Computed values

a-InGaZnO₄ at a low density of 5.24 g/cm³, O atom (bonded to 2 In and 2 Zn; 3.70 Å from the defect) at an O vacancy holding one H (charge +1; as H on metal; the missing O was bonded to 2 In and 2 Zn; nearest metals In at 2.0 Å, Zn at 2.2 Å, In at 2.2 Å, Zn at 2.3 Å and Ga at 3.4 Å)
functional: r2SCAN
remark: such values missed their lab check; a learned potential made the glass
quadrupole coupling C_Q of ¹⁷O: 2.50 MHz
field-gradient asymmetry η: 0.89